First-principles data

Within DFT (PBE), a neutral missing O atom (site 2 of 4) in Mg₅ZnO₆ in P6̄m2 (pure-element reservoirs, 36-atom supercell) is found to have a ΔEf of 6.28 eV. A neutral missing N atom (next to 2 Al and 3 Sc) in ScAlN₂ in P6̄m2 (pure-element reservoirs, 48-atom supercell) was studied in DFT (LDA), where its ΔEf equals 4.14 eV. Within DFT (PBE), a neutral missing Sb atom (next to 3 Se and 3 Te) in a sheet of GeSb₂SeTe₃ (pure-element reservoirs, 28-atom supercell) (remark: doubtful: it includes the strain energy of another functional's geometry) is found to have a ΔEf of 0.56 eV. Within SevenNet-l3i5 (machine-learned potential), a neutral missing Sb atom in Ga₂AlInAs₂BiSb in Pm (pure-element reservoirs, 32-atom supercell) is found to have a ΔEf of 1.49 eV.